DFT results

| crystal | space group | system | method | remark | result | measured |
|---|---|---|---|---|---|---|
| β-germanium nitride | P6₃/m, #176 | started as P63/m | HSE06@PBE | - | computed direct gap Eg,dir 3.421 eV | - |
| monoclinic Ta-Nb-Mo compound TaNbMo₂ | C2/m, #12 | - | PET-OMat-S (machine-learned potential) | - | enthalpy of formation -0.08 eV atom⁻¹ | - |
| trigonal iron cobalt nickel silicide (Fe₃Co₄Ni₂Si₃) | P-3m1, #164 | +2% biaxial strain in the (0001) plane | PBE | - | average volume per atom 11.4 A^3/atom | - |
| monoclinic V-Mn-Sn compound V₃Mn₃Sn₂ | Pm, #6 | - | AM05 | doubtful | computed bandgap energy 0.00 eV | - |
| HfZrTi2O8 | P2/m | - | PBE | doubtful | hole eff. mass (directional harmonic avg.) 0.646 mₑ | - |
| trigonal Al₆P₅N | P31m, #157 | +2.4% biaxial strain in the (0001) plane | HSE06@PBE | - | computed direct gap Eg,dir 2.280 eV | - |
| trigonal cesium silver gallium chloride (Cs₂AgGaCl₆) | P-3m1, #164 | +2.4% uniaxial strain along [0001] | PBE | - | computed direct gap Eg,dir 2.480 eV | - |
| VWC2 | P-6m2 | - | PBEsol | - | computed bandgap energy 0.00 eV | - |
| Heusler MnNi2Sn | Fm-3m | - | PBEsol | - | magnetization M 0.99 μB/atom | saturation moment per atom = 1.05 μB (L21, spontaneous magnetisation at 4.2 or 5 K) |
| orthorhombic Mn-Fe compound MnFe₂ | Fmmm, #69 | -1.6% biaxial strain in the (010) plane | PET-OMat-S (machine-learned potential) | - | ΔE vs. the undeformed cell 6.212 meV per atom; average in-plane stress (σxx + σyy)/2 (tensile > 0) -5.805 GPa | - |
| orthorhombic TaWCN | Pmm2, #25 | +1% biaxial strain in the (001) plane | PBEsol | - | d_max from Ta to its first coordination shell 2.225 Å; (001) out-of-plane strain -0.560 % | - |
| tetragonal Mg₂GeZnS₄ | P4mm, #99 | - | r2SCAN | - | average volume per atom 17.8 A^3/atom | - |